DFT results

compound & symmetry & system & method & remark & result \\
\hline
layer of atomic O on the Ni/Si-terminated NiSi(111) surface & - & axes b < a < c, 5.2 O atoms/nm² & BEEF-vdW on rescaled rev-vdW-DF2 geometries & the same calculation in rev-vdW-DF2 missed its lab check on pure metals; the layer reconstructs the surface, and other reconstructions may be lower & mean adsorption energy per O atom (O taken from gaseous H2O minus H2, negative if exothermic) -1.05 eV \\
gas-phase reaction AlMe2(SMe) → AlMe2 + SMe & - & - & r2SCAN-D4//PBE0-D3(BJ) & not checked against measurements & bond dissociation enthalpy at 298 K 367.3 kJ/mol \\
the reaction Ir(C2H4)2(Cp)* → Ir(cyclo[CCHCHCHCH])(C2H4)2* + H* on Si-terminated IrSi(011) (axes b < a < c) & - & - & harmonic transition-state theory on RPBE//rev-vdW-DF2 & an adsorbed state has a lower form, perhaps behind a barrier; the reactant is unbound in this method, so this means little & log10 of the forward rate constant in s⁻¹ (200 °C) 4.4; log10 of the forward rate constant in s⁻¹ (300 °C) 5.8; log10 of the forward rate constant in s⁻¹ (400 °C) 6.8 \\
wurtzite GaN & P63mc & interstitial N, charge 0, Cs symmetry, atom: the defect's N, with 1 N and 2 Ga as neighbours & r2SCAN & - & single-atom (Einstein) wavenumber (stiffest axis, with all other atoms held) 923 cm-1; single-atom (Einstein) wavenumber (middle axis, with all other atoms held) 675 cm-1; single-atom (Einstein) wavenumber (softest axis, with all other atoms held) 363 cm-1 \\
a-Al$_{2}$O$_{3}$ with 7.2 OH groups per nm² after chemisorption of Ru(DMBD)(CO)$_{3}$ as Ru(DMBD)(CO)$_{2}$* with loss of CO & - & reaction Ru(dmbd)(CO)2* + H2 → Ru(dmbd)(CO)(H2)* + CO (with the co-reactant's H-H bond parted), 1.11 nm² cell, gas at 10 Pa & transition-state theory on optB88-vdW//r2SCAN+rVV10 & not checked against measurements; one patch of a glass that a learned potential made; the slab has a lower form; with estimated vibrations & log10 of the net rate per site in s⁻¹, ignoring competing reactions (150 °C) -17.0; log10 of the net rate per site in s⁻¹, ignoring competing reactions (250 °C) -13.3; log10 of the net rate per site in s⁻¹, ignoring competing reactions (350 °C) -10.7; log10 of the net rate per site in s⁻¹, ignoring competing reactions (450 °C) -8.9 \\
near-interface Si dangling bond (three Si–C back bonds) in model 2 of polar-face 4H-SiC/SiO$_{2}$ after H addition & - & 0.8 Å into the 4H-SiC from interface 1, the Si face, (0001), of 4H-SiC against SiO2 & HISS & one site in one model; a lower structure may be missing; the same calculation in HSE06 missed its lab check & passivation reaction energy (negative if exothermic) exchanging atoms with H2 molecules (Fermi level at mid-gap of 4H-SiC) -1.33 eV \\
gas-phase ion-pair formation e⁻ + InMe2(OPh) → InMe2⁺ + OPh⁻ + e⁻ & - & - & B2GP-PLYP-D3(BJ)//ωB97X-D3(BJ) & not checked against measurements & thermochemical threshold energy at 0 K 6.49 eV \\
amorphous Ga2O3 & - & one He atom & rev-vdW-DF2 on r2SCAN+rVV10 geometries & not checked against measurements; a learned potential made the glass & barrier to permeation (highest point of the easiest path through the glass, relative to the free gas, median over 5 cells) 1.46 eV; barrier to diffusion (highest point of the easiest path through the glass, relative to the lowest site, median over 5 cells) 1.26 eV \\
amorphous TiO2 with 4.1 OH per nm² & - & reaction OH* + AcOH → OAc* + H2O (AcOH = acetic acid), 1.46 nm² cell & HSE06-D3(BJ)//r2SCAN+rVV10 & not checked against measurements; one patch of a glass that a learned potential made & reaction energy (from the separated reactants to the adsorbed products) -1.15 eV; reaction energy (from the separated reactants to the separated products) -0.72 eV; desorption energy of the gaseous product 0.43 eV \\
monoclinic zirconia & - & As$_\text{O}$, charge +2, spin 1/2, on the O site with 3 Zr at a mean 2.09 Å, about C1 symmetry, nucleus: Zr with 6 O at 2.05 to 2.21 Å and 1 As at 2.58 Å, 2.58 Å from the atom with the most spin & DD-PBE0 on HSE06 geometries & this charge is never the stable one; the isotropic part is numerically unsure by about 3 MHz; the isotropic part lacks core polarization & isotropic ⁹¹Zr hyperfine coupling a -6.55 MHz \\
pseudomorphic Al/Ta(100) & - & - & r2SCAN+rVV10 & this method missed its lab check on wetting & energy per atom to add monolayer 1 from the unstrained bulk metal (negative if it wets) -1.34 eV; energy per atom to add monolayer 2 from the unstrained bulk metal 0.25 eV; energy per atom to add monolayer 3 from the unstrained bulk metal -0.16 eV; change in surface energy from the first monolayer, against the bulk metal -1.98 J/m²; binding energy per atom of the first monolayer against free atoms (positive if bound) 5.08 eV; energy per atom to bury the first monolayer under the substrate's top layer 1.51 eV \\
zinc blende AlN co-doped with 12.5% Zn and 12.5% Zr on the cation sites & - & stress-free, one quasi-random Al36Zn6Zr6N48 cell & LDA & not checked against measurements & lattice constant a 4.437 Å \\
α-quartz silica & P3$_{2}$21 & P$_\text{O}$ & DD-RSH-CAM & this charge state isn't settled & distance from the P atom to its nearest neighbour, O (charge +1) 1.81 Å; displacement of the P atom from the lattice site (charge +1) 1.16 Å; distance from the P atom to its nearest neighbour, Si (charge 0) 2.16 Å; displacement of the P atom from the lattice site (charge 0) 0.77 Å; distance from the P atom to its nearest neighbour, Si (charge -1) 2.09 Å; displacement of the P atom from the lattice site (charge -1) 0.80 Å \\
β-Si$_{3}$N$_{4}$(0001) with NH$_{2}$ and NH coverages of 6.0 and 6.0 nm⁻² & - & etch step (*N)2(*NH)GeF + HCl(g) → (*N)2GeClF···*NH2 (HCl adding across the Ge-N back bond (to *NH); Ge in place of the reacting Si atom), 1.50 nm² cell & RPBE//r2SCAN+rVV10 & not checked against measurements & reaction energy (from the separated reactants to the product) 0.53 eV \\
gaseous CF3Br & - & name: bromotrifluoromethane & PBE0-D3(BJ)//ωB97X-D3(BJ) & not checked against measurements & adiabatic electron affinity 0.88 eV; anion vertical detachment energy 3.07 eV \\
a-InGaZnO (In:Ga:Zn = 4:2:3) & - & O atom (bonded to 2 In, 1 Ga and 1 Zn at 1.96 to 2.14 Å), defect-free, quenched sample 6 & r2SCAN & such values missed their lab check; a learned potential made the glass & quadrupole coupling C_Q of ¹⁷O 1.82 MHz; field-gradient asymmetry η 0.47 \\
4H-silicon carbide & - & Mn$_\text{Si}$, on the quasi-cubic site of Si, net spin 3 μB at charge 0 and 4 μB at charge -1 & HISS & such values missed their lab check & vertical emission energy if radiative (electron capture at charge 0) 1.70 eV; vertical photoionization energy (electron release from charge -1) 2.41 eV; vertical emission energy if radiative (hole capture at charge -1) 1.27 eV; vertical photoionization energy (hole release from charge 0) 1.98 eV \\
P substituting for Cu at the (211) twin boundary in θ-CuAl2 & - & 1.36 solute atoms per nm² & r2SCAN & may include another fault beside the boundary & shortest P-Cu distance 2.32 Å; shortest P-Al distance 2.53 Å; Bader charge of the P solute -1.77 e; expansion normal to the boundary, relative to the clean one 0.01 Å \\
amorphous In-Ga-Zn oxide (In:Ga:Zn = 1:1:2) & - & O atom (bonded to 1 Ga and 3 Zn; 3.26 Å from the defect) at interstitial H (charge +1; as a hydroxyl; nearest metals Zn at 2.3 Å, Zn at 2.5 Å, Ga at 2.5 Å, In at 2.9 Å and Ga at 3.0 Å) & r2SCAN & such values missed their lab check; a learned potential made the glass & quadrupole coupling C_Q of ¹⁷O 2.66 MHz; field-gradient asymmetry η 0.49 \\
low-density a-InGaZnO$_{4}$ (ρ = 4.75 g/cm³) & - & 24 Ga atoms, defect-free, quenched sample 8 & HSE06 on r2SCAN geometries & such values missed their lab check; a learned potential made the glass & mean size of the quadrupole coupling C_Q of ⁷¹Ga (over all) 18.3 MHz; mean size of the quadrupole coupling C_Q of ⁷¹Ga (over the 23 bonded to 4 O) 17.9 MHz \\
a-InGaZnO (In:Ga:Zn = 2:1:2) & - & O atom (bonded to 2 Ga and 2 Zn; 2.98 Å from the defect) at an O vacancy holding one H (charge -1; as H on metal; the missing O was bonded to 3 In and 1 Ga; nearest metals Ga at 1.6 Å, In at 2.2 Å, In at 2.4 Å, In at 2.5 Å and Ga at 3.4 Å) & r2SCAN & not checked against measurements; a learned potential made the glass; the structure isn't a minimum in HSE06; it may ionize in a larger cell; metals trap two of the electrons, and in HSE06 such forms are almost never as stable as charge +1; without the cell's charged background, about 0.2 eV higher per unit of positive charge; with the core hole its sign may differ & initial-state O 1s binding-energy shift (relative to its element's mean in the defect-free film) 0.26 eV; initial-state O 1s binding-energy shift (relative to the same atom without the defect) -0.18 eV \\
the gas-phase dissociation ZrF4 → ZrF3 + F & - & - & r2SCAN-D4//ωB97X-D3(BJ) & not checked against measurements & bond dissociation energy at 0 K 6.71 eV \\
the reaction Ti(N(CH3)2)(Cp)* → Ti(Cp)* + N(CH3)2* on Si-terminated C54-TiSi2(111) & - & - & harmonic transition-state theory on optB88-vdW//rev-vdW-DF2 & the same calculation in rev-vdW-DF2 missed its lab check on barriers & log10 of the forward rate constant in s⁻¹ (200 °C) 7.8; log10 of the forward rate constant in s⁻¹ (300 °C) 8.7; log10 of the forward rate constant in s⁻¹ (400 °C) 9.4; log10 of the backward rate constant in s⁻¹ (300 °C, per site at unit coverages) 4.5 \\
polar orthorhombic hafnium oxide & Pca2$_{1}$ & C$_\text{O}$-v$_\text{O}$ complex, in the lowest form on its migration path & r2SCAN & a rival form or path lies close; not checked against measurements & relaxation volume (charge 0) 4.3 Å³ \\